Computed values

With r2SCAN, we obtain for Al2Ru3Sn (P4/mmm) a volume of 14.3 Å³/atom.

With r2SCAN+rVV10, we obtain for CsPdNpSe3 (Cmcm) a volume of 28.6 Å³/atom.